Simulation summary

Formula & Space group & System & Theory & Remark & Result \\
\hline
Zr interstitial in a-TiB2 & - & largest interstitial voids as initial sites, relaxed, arithmetic mean over sites & PBEsol on r²SCAN geometries & not checked against measurements; a learned potential made the glass; the glass settled further at some sites; an estimate, as the glass settled further at some sites & solution energy relative to bulk Zr -1.64 eV \\
Si0.5Ge0.5(100)-(2×1), with one H on each dimer atom & - & reaction Si-H* + SiH3(NiPr2) → Si-SiH3* + HNiPr2 (ligand exchange on a hydrogen-ended surface), 1.22 nm² cell & ωB97M-V//r²SCAN+rVV10 & not checked against measurements; a higher saddle may lie on the way; one random arrangement of the alloy; the by-product is still bonded & reverse barrier from the adsorbed products 0.51 eV \\
Al3Y & P63/mmc & O_i–V_Al, in a hole beside the vacant site & RPBE + defect scattering theory & not checked against measurements & average residual resistivity per at.% over crystal directions, dilute limit 64.4 μΩ cm per at.% \\
2H-WS2 (P63/mmc) with Cl on 6.25% of the S sites (2.3×10²¹ cm⁻³) & - & bulk layered crystal, periodic array of neutral dopants, at the undoped r2SCAN+rVV10 lattice, site symmetry 3m, no spin-orbit coupling & r²SCAN on r²SCAN+rVV10 geometries & the same calculation in HSE06 missed its lab check; another form is close in energy, and other methods may prefer it & calculated host band gap change from the same number of free electrons alone (jellium countercharge, no dopant atoms) -0.011 eV \\
InGaZnO4 & - & recoiling O atom, layered, Ga/Zn-ordered structure, axes b < a < c, bonded to 1 Ga and 3 In, 182-atom cell at 0 K, kicked along [1 -0.25 -0.31], 65° from pointing at a bonded neighbour, on a line that passes 0.7 Å from the O atom 4.5 Å ahead, one trajectory after a recoil of 13.1 eV & r²SCAN molecular dynamics & may be off, as a trajectory didn't conserve energy well & t(E_pot,max) 96.4 fs; PKA displacement at the potential energy maximum 3.76 Å; shortest Ga-Ga interatomic distance in the supercell during the trajectory 2.95 Å; minimum Ga–In distance reached in the cell 3.21 Å; minimum Ga–O distance reached in the cell 1.69 Å; minimum Ga–Zn distance reached in the cell 2.92 Å \\
tetragonal (P42/nmc) HfO2 with Ga on 9.38% of the cation sites and V on 9.38% of the cation sites & - & stress-free, one quasi-random Hf26Ga3V3O64 cell & PBEsol & not checked against measurements; the tetragonal cell is distorted, and is tetragonal only on average & mean optical dielectric constant 5.32 \\
wurtzite GaN co-doped with Ca (16.7% of cation sites) and Sn (16.7% of cation sites) & - & fully relaxed, one Ga32Ca8Sn8N48 SQS, lowest unconstrained polarization switching pathway found for 48 f.u. & PBEsol & not checked against measurements & switching barrier E_b 75.6 meV per formula unit \\
Ga2O3 in the amorphous state & - & O atom (bonded to 3 Ga; 3.44 Å from the defect) at an O vacancy (charge 0; the missing O was bonded to 3 Ga; nearest metals Ga at 1.6 Å, Ga at 1.8 Å, Ga at 2.1 Å, Ga at 3.1 Å and Ga at 3.3 Å) & r2SCAN & not checked against measurements; a learned potential made the glass; with the core hole its sign may differ & initial-state ΔBE(O 1s) vs. the O mean in the defect-free film 0.41 eV; initial-state O 1s core-level shift (CLS) from the same atom's binding energy in the pristine structure 0.18 eV \\
Al4AsSb3 & P-43m & point defect Si_As, ordered alloy, under the most favorable growth conditions for the defect, Δμ_Si = 0 eV and Δμ_As = -1.22 eV relative to the elemental phases & r²SCAN+rVV10 with HSE06 band edges & not checked against measurements & formation energy at the VBM for charge state -1 1.11 eV; defect formation energy at mid-gap 0.40 eV \\
3R-molybdenum(IV) sulfide & - & point defect Ru_Mo & HSE06 & less sure for a partly filled d or f shell; a lower state may be missing & trap depth E_c − E_t (0/-1) 0.23 eV \\
elementary step CH_ads → C_ads + H_ads at the Al-terminated Ni2Al3(10-11) surface & - & - & RPBE//rev-vdW-DF2 & - & barrier height from the adsorbed reactant to the transition state 2.03 eV \\
diamond(100)-(2×1) with each dimer atom capped by one H, plus 3.0 nm⁻² adsorbed HCl & - & surface area of 1.01 nm² per cell & HSE06//r²SCAN+rVV10 & a rebuilt layer, which a real surface needn't reach; r2SCAN+rVV10 missed its lab check on level shifts & highest occupied state of the slab's upper half relative to the vacuum level -5.62 eV; CBM of the slab's upper half vs. vacuum -1.07 eV \\
α-cristobalite SiO2(101) with 4.9 single silanols per nm² & - & band of the Si-O stretch of OH bonded to Si (mixed with the motion of the slab's own bonds; bend of OH bonded to Si; 6 modes per cell) at the reacting site after the step O-SiMe3* + WF6 → O-WF5* + SiMe3F (earlier: SiMe3(NMe2) binds at O-H and loses NMe2 as HNMe2), 1.6 nm² cell & rev-vdW-DF2 & such values missed their lab check in r2SCAN+rVV10; the product may have lower forms & intensity-weighted band centre (harmonic) 943 cm^-1 \\
Si2H6(ads) → SiH3SiH2(ads) + H(ads) on NiSi2(111) (Si termination, Cl precoverage 9.5 nm⁻²) & - & in-plane cell area 1.15 nm² & rev-vdW-DF2 & this method missed its lab check on clean surfaces' barriers; the surface itself rearranges; the layer rearranges into a higher form than its reference, and a lower one may exist & barrier height from the adsorbed reactant to the transition state 1.56 eV; reverse E_a relative to isolated adsorbed products 0.97 eV; apparent activation barrier, referenced to the gas-phase reactant 1.30 eV \\
Si interstitial in a-W50Si20N30 & - & largest interstitial voids as initial sites, relaxed, arithmetic mean over sites & PBEsol on r²SCAN geometries & the same calculation in r2SCAN missed its lab check; a learned potential made the glass; the glass settled further at some sites; some hops don't start from their lowest state; single hops understate the barrier to diffusion & single-hop diffusion barrier, easiest hop 0.86 eV; saddle-point solution energy of the lowest-barrier hop vs. bulk Si 1.10 eV \\
ZrO2 in the tetragonal P42/nmc structure with Sc replacing 6.25% of the cations and Cl replacing 3.12% of the anions & - & fully relaxed Zr30Sc2O62Cl2 supercell, one special quasi-random structure & r²SCAN+rVV10 & the tetragonal cell is distorted, and is tetragonal only on average & Z*(Sc), mean 3.95 e; Z*(Zr), mean 5.39 e; Z*(O), mean -2.70 e; Z*(Cl), mean -1.20 e \\